gaseous SnF2(NH2)2, name: diamidodifluorotin / B2GP-PLYP-D3(BJ)//ωB97X-D3(BJ) (remark: not checked against measurements) / vertical IE: 10.80 eV / adiabatic ionization energy (AIE): 9.65 eV / EA_vert: 0.16 eV / adiabatic electron affinity: 1.15 eV / negative-ion vertical detachment energy: 2.60 eV
gas-phase reaction [ZnCl(OEt)]2 → 2 ZnCl(OEt) / ωB97M-V//PBE0-D3(BJ) (remark: not checked against measurements) / ΔH_298K of dissociation: 188.4 kJ mol⁻¹ / ΔG_rxn at 298 K and 1 bar: 132 kJ mol⁻¹ / ΔG_rxn at 500 K and 1 bar: 91 kJ mol⁻¹ / ΔG_rxn at 700 K and 1 bar: 50 kJ mol⁻¹
monoclinic HfO2, defect pair of zirconium substituting for hafnium and carbon substituting for oxygen (Zr(Hf)–C(O)), charge -2, on the O site with 4 Hf at 2.14 to 2.25 Å, atom: Hf with 6 O at 2.08 to 2.31 Å and 1 C at 2.10 Å, 2.1 Å from the defect / r2SCAN ΔSCF (remark: such values missed their lab check, which had only other elements; the frozen core may make Hf's shifts 10 to 20% too large) / Hf 4f core-electron binding energy shift (ΔCEBE) relative to the pristine lattice: -1.43 eV / initial-state term of ΔEB(Hf 4f) (defective minus perfect crystal): -1.09 eV / final-state contribution to the Hf 4f core-level shift relative to the perfect crystal: -0.34 eV
MeNH2 adsorbed on bare monoclinic ZrO2(-111), undissociated, 0.75 molecules/nm² / r2SCAN+rVV10 / adsorbate charge state from Bader charge analysis (net charge, electron gain negative): 0.07 e / change in vacuum level on adsorption: -0.56 eV
bare GaAs(110), surface As atom (bonded to 3 Ga, and to Mo of the adsorbate; 0.3 Å below the adsorbate-free surface's top heavy atom) beside intact adsorbed MoO2Cl2, coverage 0.74 per nm² / r2SCAN ΔSCF on r2SCAN+rVV10 geometries (remark: its lab check passed, but had no case like this; its calibration, in a metal, may not carry over) / As 3d5/2 binding energy (referenced to the vacuum level of the adsorbate-free surface, calibrated to one measured line): 45.97 eV
contact between two silicon-terminated (111) faces of fluorite-phase CoSi2 with 8.2 fluorine atoms per square nanometer in between, bottom layer named first, in-plane close-packed rows parallel, upper lead aligned with lower lead / r2SCAN + Landauer transport (remark: this method missed its lab check on sharp joins of pure metals; an idealized interface; a lower structure may exist) / resistance-area product: 5.94 fΩ m² / 1 − T̄ (T̄ = mean electron transmission probability): 83.1 % / Landauer G/A: 0.1399 ×10¹⁵ S/m²
N-doped tetragonal (P42/nmc) ZrO2 with N on 6.25% of anion sites and charge-compensating O vacancies on 3.12% of O sites, Zr32O58N4 supercell, zero stress / HSE06 on r2SCAN+rVV10 geometries (remark: the same calculation in r2SCAN+rVV10 missed its lab check; the polar phase is strongly distorted; a more distorted form of the stress-free polar phase is lower) / ΔE relative to the polar Pca2_1 phase: -16.4 meV per formula unit
charge-compensated La/Ge co-doped polar orthorhombic ZrO2 (Pca2_1) with La on 6.25% and Ge on 3.12% of cation sites and vacancies on 1.56% of O sites, σ = 0, one Zr29La2GeO63 SQS supercell, coherent polarization reversal with polar/spacer layer exchange / HSE06 on r2SCAN+rVV10 geometries (remark: not checked against measurements; includes an atom's hop to another site) / ferroelectric switching barrier: 23.9 meV per formula unit
N on O's site in amorphous InGaZnO4, at an O site originally bonded to Ga at 1.85 Å, Ga at 1.86 Å, Zn at 2.11 Å / HSE (remark: a learned potential made the glass; not checked against measurements, and a related check on crystals missed; one site in one model; includes a lasting rearrangement of the glass) / (+1/-1) thermodynamic transition level above the valence band edge: 1.65 eV
GaN, defect pair of the nitrogen vacancy and indium substituting for gallium (V(N)–In(Ga)), total magnetic moment 0 μB for q = +1 and 1 μB for q = 0 / r²SCAN (remark: one charge would lose its carrier to a band) / mass-weighted displacement ΔQ between charge states +1 and 0: 2.56 amu^½ Å / largest atom displacement on changing charge state, +1/0: 0.14 angstrom
a shorted capacitor of polar (Pca21) Hf0.5Zr0.5O2 (001) between C-ended TiC(111) electrodes, 8 cation planes thick, ordered alloy, rock-salt TiC strained to fit the film, single domain, polarization counted from cubic fluorite / PBEsol with a finer k-mesh on r2SCAN+rVV10 geometries (remark: the same calculation in r2SCAN+rVV10 missed its lab check; an electrode reconstructed; an interface reacted; includes any change in the interface's bonding) / electron barrier with polarization pointing away from the electrode minus that with it pointing toward the electrode: -0.20 eV
Cl⁻ + GeHF dissociation channel of isolated GeHFCl⁻ / ωB97M-V//ωB97X-D3(BJ) (remark: not checked against measurements) / dissociation energy at 0 K: 1.80 eV
a-In-Ga-Zn-O (In:Ga:Zn = 1:3:2) containing an H_i defect, model 4 (168 atoms/cell) / HSE06 (relaxed in HSE06) + transition-state theory with r2SCAN prefactors (remark: a learned potential made the glass; the activation energy is too high, to judge by measurements) / log10 D (cm²/s) at 100 °C, EF at the CBM, with trapping in charge state -1: -18.3 / log10 D (cm²/s) at 200 °C, EF at the CBM, with trapping in charge state -1: -14.8 / log10 D (cm²/s) at 300 °C, EF at the CBM, with trapping in charge state -1: -12.4 / log10 D (cm²/s) at 400 °C, EF at the CBM, with trapping in charge state -1: -10.8
wurtzite-type GaN with lutetium substituted on 16.7% of the cation sites, fully relaxed Ga40Lu8N48 supercell, one special quasi-random structure / r2SCAN+rVV10 (remark: this method missed its lab check) / high-frequency relative permittivity ε∞ perpendicular to c: 5.64 / extraordinary component of the high-frequency dielectric tensor, E ∥ c: 5.78
wurtzite ZnO in P63mc, As on O's site, charge +1, spin 1, about C1 symmetry, nucleus: O with 4 Zn at 1.94 to 1.99 Å, 3.3 Å from the atom with the most spin / HSE / p-projected spin magnetization within the atom's PAW sphere: 0.052 electrons
a-InGaZnO (In:Ga:Zn = 1:2:1), O atom (bonded to 2 In, 1 Ga and 1 Zn; to 1 In, 1 Ga and 1 Zn without the defect; 2.42 Å from the defect) at an O vacancy holding one H (charge +1; as H on metal; the missing O was bonded to 1 In, 2 Ga and 1 Zn; nearest metals Zn at 1.9 Å, In at 2.0 Å, Ga at 2.4 Å, Ga at 2.9 Å and Ga at 3.2 Å) / r²SCAN (remark: such values missed their lab check; a learned potential made the glass; includes a lasting rearrangement of the glass) / ¹⁷O NMR quadrupolar coupling parameter C_Q: -2.69 MHz / electric field gradient asymmetry parameter: 0.66
amorphous HfO2 on monolayer WSe2, added F atom (bonded to 1 Hf at 1.91 Å; 1.3 Å into the amorphous HfO2 from the interface) at an O dangling bond (backed by one Hf) with F in place of the O (charge 0; 1.3 Å into the amorphous HfO2 from the interface) in a stack / PBEsol ΔSCF on HSE06+D3(BJ) geometries (remark: atoms' shifts narrowly missed their lab check; one small model of the interface) / core-level F 1s binding energy (from the valence band maximum of monolayer WSe2, calibrated to one measured line): 683.62 eV
gas-phase reaction HfCp2(OiPr)2 → HfCp2H(OiPr) + Me2CO / PBE0-D3(BJ) / magnitude of the imaginary frequency at the transition state: 240 cm-1 / r‡(C···H), breaking: 1.734 angstrom / r‡(Hf···O), breaking: 2.761 angstrom / interatomic distance between hafnium and hydrogen in the transition state, for the bond that forms: 1.888 angstrom
asymmetric 35.4° grain boundary (1 -4 1)/(-11 -4 5) (Σ27) in fcc Au / GGA-PBEsol (remark: not checked against measurements; sensitive to the k-points) / GB energy: 0.6 J/m^2
8-formula-unit anatase TiO2 supercell with 1 C substituted for Ti, stress-free, space group P1, the ideal anatase cell's axes a ≤ b / GGA-PBEsol (remark: not checked against measurements) / a: 3.760 angstrom / cell length b: 3.824 angstrom / c lattice parameter: 9.529 angstrom / V/Z: 34.24 Å^3 / maximum lattice angle deviation from 90°: 1.6 degrees
reaction cyclo[CH(SiCl3)CHCHCHCH]* → cyclo[CH(SiCl2)CHCHCHCH]* + Cl* on Ni/Si-terminated NiSi(010) (axes b < a < c) / harmonic transition-state theory on optB88-vdW//rev-vdW-DF2 (remark: the same calculation in rev-vdW-DF2 missed its lab check on barriers) / log10 of the forward rate constant in s⁻¹ at 200 °C: -1.9 / log10 of the forward rate constant in s⁻¹ at 300 °C: 0.7 / log10 of the forward rate constant in s⁻¹ at 400 °C: 2.6 / base-10 logarithm of the per-site reverse rate constant in s⁻¹ at 300 °C and unit coverages: -7.5 / log10 of the reaction probability per gas-surface collision at 300 °C: -0.1
the Σ21 (541)[-111] symmetric tilt grain boundary in CsCl-type NiAl / r2SCAN + Landauer transport (remark: this method missed its lab check on pure metals' clean boundaries) / resistance-area product: 0.639 fΩ m² / 1 − T̄ (T̄ = mean electron transmission probability): 39.9 % / Landauer G/A: 0.6243 ×10¹⁵ S/m²
full-Heusler GaZrNi2, geometry optimized at the r²SCAN level / r2SCAN + spin-orbit coupling (remark: the lattice has imaginary phonons at 295 K in one or more functionals) / ballistic conductance per unit area across the (001) plane: 0.682 ×10¹⁵ S/m² / ballistic conductance per unit area across the (110) plane: 0.733 ×10¹⁵ S/m² / ballistic conductance per unit area across the (111) plane: 0.784 ×10¹⁵ S/m²
amorphous Si3N4 with 4.3 NH2 and 4.3 NH per nm², (diisopropylamino)silane adsorbed, 1.16 nm² cell, gas at 10 Pa / transition-state theory on r2SCAN+rVV10 (remark: not checked against measurements; one patch of a glass that a learned potential made; the slab has a lower form) / lg θeq for molecular adsorption at 250 °C, with no reactions considered: -8.0
amorphous In-Ga oxide (In:Ga = 1:5), Ga atom (bonded to 4 O; 3.48 Å from the defect) at an O vacancy holding one H (charge -1; as H on metal; the missing O was bonded to 1 In and 2 Ga; nearest metals Ga at 1.9 Å, In at 2.0 Å, Ga at 2.4 Å, Ga at 3.4 Å and Ga at 3.6 Å) / r²SCAN (remark: not checked against measurements; a learned potential made the glass; metals trap two of the electrons, and in HSE06 such forms are almost never as stable as charge +1; without the cell's charged background, about 0.2 eV higher per unit of positive charge; with the core hole its sign may differ) / initial-state chemical shift of the Ga 1s binding energy from its mean in the defect-free film: 0.14 eV / initial-state gallium 1s core-electron binding energy minus that of the same atom without the defect: 0.05 eV
α-quartz SiO2 in P3221, B on Si's site next to Ge on Si's site, charge +1, spin 1, about C1 symmetry, nucleus: O with 1 B at 1.45 Å and 1 Si at 1.68 Å, 2.36 Å from the atom with the most spin / PBEsol on HSE06 geometries (remark: HSE06, which gave the structure, may spread the hole too far) / Fermi contact hyperfine coupling a_iso of ¹⁷O: -8.90 MHz / ¹⁷O anisotropic hfi parameter (A∥ − a)/2: -31.2 MHz / ¹⁷O quadrupole coupling constant: 6.90 MHz / atomic spin population (Voronoi partitioning): 0.417 electrons
gas-phase reaction SiBr4 → SiBr3 + Br / a collision-limit estimate on ωB97M(2)//PBE0-D3(BJ) with Lindemann falloff (remark: not checked against measurements) / log10 of the upper-bound first-order rate constant (s⁻¹) at 300 °C under 100 Pa of N2: -17.3
single N atom on freestanding pristine 1L h-BN, at the maximum of the minimum-energy path through the sheet / r2SCAN+rVV10 (remark: bonds of the sheet break open; changing places with one of the sheet's atoms may be far easier; changing places with one of the sheet's atoms is probably far easier) / max. harmonic vib. freq. of the guest (frozen host): 1058 cm-1 / 2nd highest harmonic vibrational frequency of the guest (sheet fixed): 651 cm-1 / harmonic wavenumber ν̃ of the 3rd highest guest mode (rigid sheet): 167 cm-1
hydrogen-passivated Si0.5Ge0.5(100)-(2×1) surface with a single H on every dimer atom, AsH3 adsorbed, 1.22 nm² supercell, gas pressure 10 Pa / transition-state theory on rev-vdW-DF2//r2SCAN+rVV10 (remark: not checked against measurements; one random arrangement of the alloy) / lg θeq for molecular adsorption at 250 °C, with no reactions considered: -9.0
surface reaction TiI4(ads) + SiH3(ads) → TiI3(ads) + SiH3I(ads) on Si-terminated C54 TiSi2(111) / rev-vdW-DF2 / d(Ti–I) at the transition state for the bond being cleaved: 3.64 angstrom / I-Si separation at the saddle point for the nascent bond: 2.63 angstrom / absolute value of the transition-state imaginary frequency, frozen slab: 28 cm-1 / Bader charge on the adsorbate in the transition state (net): -0.61 e / ZPE correction to the forward barrier: -0.03 eV
ordered Hf0.5Zr0.5O2 in #7, manganese substituting for hafnium (Mn(Hf)), total magnetic moment 2 μB for q = +1 and 3 μB for q = 0 / DD-r2SCAN (remark: the spin is unsure; may be a broken-symmetry spin state) / mass-weighted displacement ΔQ between charge states +1 and 0: 3.26 amu^½ Å / largest atom displacement on changing charge state, +1/0: 0.18 angstrom
gas-phase reaction SiH2(NHtBu)2 → SiH2(NH2)(NHtBu) + Me2C=CH2 / transition-state theory on r2SCAN-D4//PBE0-D3(BJ) (remark: not checked against measurements) / common logarithm of the unimolecular rate coefficient in the high-pressure limit (s⁻¹), 200 °C: -19.1 / common logarithm of the unimolecular rate coefficient in the high-pressure limit (s⁻¹), 300 °C: -13.5 / common logarithm of the unimolecular rate coefficient in the high-pressure limit (s⁻¹), 400 °C: -9.5